Calculated properties

rigid-ion Morse (force field) predicts that Ge2TiSiO8 in Pmmm, orthorhombic has a compression modulus of 275 GPa.

PET-OMAD-S (machine-learned potential) gives Zr3In2Al in P4/mmm, tetragonal a compression modulus of 101 GPa.

DFT-PBEsol predicts that ScBiO4 in Cmmm, orthorhombic has a compression modulus of 159 GPa.

DFT-PBEsol predicts that Sn2HgBi2 in P-1, triclinic has a compression modulus of 51 GPa.

SevenNet-0+D3(BJ) (machine-learned potential) gives K3Ag3As2 in R-3m, rhombohedral a compression modulus of 24 GPa.

Experiment gives Mg2GeO4 (Fd-3m) a bulk modulus of 179 GPa (spinel, single crystal, 298 K, adiabatic). rigid-ion Morse (force field) predicts that γ-Mg2GeO4 has a compression modulus of 170 GPa.

PET-OMAD-S (machine-learned potential) predicts that Mg2Al3GaS4Se4 in P1, triclinic has a compression modulus of 38 GPa.

PET-MAD-S 1.6 (machine-learned potential) predicts that Fr3CsH4O4 in P1, triclinic has a compression modulus of 21 GPa.

DFT-r2SCAN gives CdBeHg2Te4 in I-42m, tetragonal a compression modulus of 45 GPa.

PET-OMat-S+D3(BJ) (machine-learned potential) gives In3Ga2P5 in C2, monoclinic a compression modulus of 71 GPa.

MACE-MPA-0 (machine-learned potential) gives MnFe4Co2 in Fmm2 a compression modulus of 175 GPa.

DFT-PBEsol predicts that SnGe4C in Cm, monoclinic has a compression modulus of 79 GPa.

SevenNet-l3i5 (machine-learned potential) gives Mg3LuSc2N3O3 in C2/m a compression modulus of 165 GPa.

EAM (force field) gives CoNi2Cu in I4/mmm, tetragonal a compression modulus of 168 GPa.

SevenNet-0 (machine-learned potential) gives VIr2Te4Se2 in Cm a compression modulus of 55 GPa.

PET-OMat-S (machine-learned potential) predicts that Hf3Mn3GaSb2 in P-62m, hexagonal has a compression modulus of 121 GPa.

PET-OMAD-S (machine-learned potential) gives InAl2C in P63/mmc a compression modulus of 105 GPa.

MACE-MPA-0 (machine-learned potential) gives Ca2AgCu2 in C2/c, monoclinic a compression modulus of 41 GPa.

PET-OMat-S (machine-learned potential) gives Hf4InGaC2 in C2/m, monoclinic a compression modulus of 134 GPa.

DFT-PBEsol gives CaLaZn in I4mm a compression modulus of 32 GPa.

DFT-PBEsol predicts that Ti4Cu3 in P6/mmm, hexagonal has a compression modulus of 141 GPa.

SevenNet-0 (machine-learned potential) predicts that CeU3B3C5 in Pmm2, orthorhombic has a compression modulus of 168 GPa.

DFT-PBEsol predicts that TiZnIn2 in P4/mmm, tetragonal has a compression modulus of 96 GPa.

rigid-ion Morse (force field) predicts that Mg2ZrO4 in C2/m, monoclinic has a compression modulus of 49 GPa.